{"formula": "the reaction Ti(N(CH3)2)3(Cp)* → Ti(CH3NCH2)(N(CH3)2)2(Cp)* + H* on Si-terminated C54-TiSi2(111) precovered with 13.2 H per nm²", "case": "1.82 nm² cell", "xc": "harmonic transition-state theory on RPBE//rev-vdW-DF2", "remark": "the surface itself rearranges; the layer rearranges into a lower form than its reference; the layer has a lower arrangement that the search missed; counts from the reactant's rearranged layer; the top may be too high, as its layer is in a higher form than the reactant's; the search may have missed a lower arrangement of the layer; may include a further rebuilding of the surface; no saddle, and the path may rise further; may be too fast, as any rise to the separated fragments isn't counted; the reactant is unbound in this method, so this means little", "log10 of the forward rate constant in s⁻¹ (200 °C)": -3.2, "log10 of the forward rate constant in s⁻¹ (300 °C)": -0.6, "log10 of the forward rate constant in s⁻¹ (400 °C)": 1.2}
{"formula": "amorphous Ga-Zn mixed oxide with a molar Ga-to-Zn ratio of 2:1", "case": "O atom (bonded to 2 Ga and 1 Zn at 1.82 to 1.97 Å), defect-free, quenched sample 4", "xc": "r2SCAN with semicore states", "remark": "such values missed their lab check; a learned potential made the glass", "quadrupole coupling C_Q of ¹⁷O [MHz]": 6.08}
{"formula": "bare Al(111) surface", "case": "Cl atom (in BCl2; bonded to B, and to Al of the surface) of the adsorbed product of the step BCl3 → BCl2* + Cl*, coverage 0.91 per nm²", "xc": "RPBE ΔSCF on r2SCAN+rVV10 geometries", "remark": "not checked against measurements; the product may have lower forms", "core-level Cl 2p3/2 binding-energy shift (relative to Cl bonded to B in gaseous BCl3, after adding the adsorbate-free surface's work function) [eV]": -3.37}
{"formula": "Pca2_1 ZrO2 (001) slab in vacuum (6 cation layers)", "case": "polar axis c, 1×2 cell, with 2 × (OH⁻ added on the positive face and H⁺ added on the negative face), doped with 2 Ga for Zr and 1 O vacancy per 53 Å² cell, dopants in the outermost cation layer at the polarization's negative face", "xc": "r2SCAN on r2SCAN+rVV10 geometries", "remark": "the same calculation in r2SCAN+rVV10 missed its lab check; the doped film is only metastable with the dopants in the middle; includes a rearrangement of a face with the dopants in the middle", "segregation energy from the film's middle (negative if favorable) [eV per Ga]": -0.691}
{"formula": "amorphous In-Ga-Zn oxide (In:Ga:Zn = 10:1:1)", "case": "Ga atom (neighbours O at 1.87, 1.91 and 1.93 Å; H at 1.55 Å; nearest metal In at 3.04 Å; 1.55 Å from the defect) at an O vacancy holding one H (charge -1; as H on metal; the missing O was bonded to 2 In and 1 Ga; nearest metals In at 1.6 Å, In at 2.1 Å, Ga at 2.4 Å, Zn at 3.6 Å and In at 3.9 Å)", "xc": "LAK ΔSCF on r2SCAN geometries", "remark": "not checked against measurements; a learned potential made the glass; it may ionize in a larger cell; metals trap two of the electrons, and in HSE06 such forms are almost never as stable as charge +1; without the cell's charged background, about 0.2 eV higher per unit of positive charge", "core-level Ga 2p binding-energy shift (relative to its element's mean in the defect-free film) [eV]": 0.32}
{"formula": "rutile (TiO2)", "case": "Ni replacing Ti (Ni_Ti), charge +2, spin 1, about Cs symmetry, nucleus: O with 1 Ni at 1.87 Å and 2 Ti at 1.92 to 2.09 Å, 2.62 Å from the atom with the most spin", "xc": "r2SCAN on HSE06 geometries", "remark": "a lower, rearranged state exists; the ground state is unsure", "quadrupole coupling eQVzz/h of ¹⁷O [MHz]": -7.33, "net spin on the atom (in its Voronoi cell) [electrons]": 0.039}
{"formula": "the aqueous cleavage of the Ti-O bond of Ti(OH)3-OSi(OH)3 (a cluster model of a silicate of Ti) by H2O2 (keeping its O-O bond)", "case": "3 further explicit waters, etchant at 1 mol/L, a path on which the metal first binds the new group", "xc": "B3LYP-D4/C-PCM", "remark": "this method missed its lab check; the metal has fewer neighbors than in many solids, so may react far more easily than its film; the metal may hold too few waters; ωB97M-V's barriers on metals are below measured ones; forms with a further bridge, which can be much lower, were left out", "Gibbs energy rise at 25 °C (between the two points that set ωB97M-V's barrier) [kJ/mol]": 45.5}
{"formula": "bare GaAs(110) surface", "case": "surface Ga atom (bonded to 3 As, and to Cl of the adsorbate; 0.2 Å below the adsorbate-free surface's top heavy atom) beside reacted SiHCl3 (split into Cl2HSi (on As) and Cl (on Ga)), coverage 0.74 per nm²", "xc": "PBEsol ΔSCF on r2SCAN+rVV10 geometries", "remark": "its lab check passed, but had no case like this; other products may be lower", "core-level Ga 2p3/2 binding-energy shift (relative to the substrate's own line) [eV]": 0.15}
{"formula": "bare β-Ga2O3(010)", "case": "reaction GaCl3(NMe3)* + 3 H* (on O) → Ga vacancy holding 3 H + GaCl3(NMe3)(g) at a top Ga atom (originally bonded to 3 O), 1.37 nm² cell", "xc": "rev-vdW-DF2//r2SCAN+rVV10", "remark": "not checked against measurements; a state may be metastable; the surface is metastable, as it has a lower form", "desorption energy of the etch product [eV]": 2.39}
{"formula": "bare TiC(100)", "case": "ordered monolayer of the thiol C10H5F17S (R-SH → RS* + ½ H2, R = 1H,1H,2H,2H-perfluorodecyl)", "xc": "BEEF-vdW on rev-vdW-DF2 geometries", "remark": "this kind of calculation missed its lab check", "packing density with the lowest energy per molecule (out of 2.68, 3.06 and 3.57) [molecules/nm²]": 2.68}
{"formula": "O adatom on the Si-terminated (011) facet of IrSi, with lattice parameters b < a < c and 2.5 OH per nm² preadsorbed", "case": "1.57 nm² cell", "xc": "RPBE//rev-vdW-DF2", "remark": "the same calculation in rev-vdW-DF2 missed its lab check on clean surfaces", "formation energy (against H2O(g) and H2(g)) [eV]": 0.38, "change in adsorption energy from the clean surface (positive if weaker) [eV]": -0.08}
{"formula": "clean monoclinic HfO2(001) surface", "case": "Cl atom (bonded to Ta, and to 2 Hf of the surface) of intact adsorbed TaCl5, coverage 0.95 per nm²", "xc": "PBEsol ΔSCF on r2SCAN+rVV10 geometries", "remark": "its lab check passed, but had no case like this; the surface is metastable, as it has a lower form; at best metastable, as a reacted form is lower", "core-level Cl 2p3/2 binding energy (from the vacuum level of the adsorbate-free surface, calibrated to one measured line) [eV]": 205.07}